First-principles data

[DFT (PBE)] InGaNAs (space group R3m), -1.2% biaxial strain in the (0001) plane: a-axis length = 3.669 Å, c-axis length = 20.06 Å, calculated density = 5.827 g/cm³, nearest-neighbor distance averaged over all atoms = 2.271 Å, min. As–1NN distance = 2.553 Å, longest As–neighbour distance in the first coordination sphere = 2.577 Å
[DFT (PBEsol)] HfTiSi2 (space group Pmc2_1, no. 26), uniaxial [100] strain of -1.2%: a-axis length = 3.652 Å, lattice parameter b = 5.115 Å, c-axis length = 6.721 Å, calculated density = 7.473 g/cm³, nearest-neighbor distance averaged over all atoms = 2.513 Å, min. Hf–1NN distance = 2.611 Å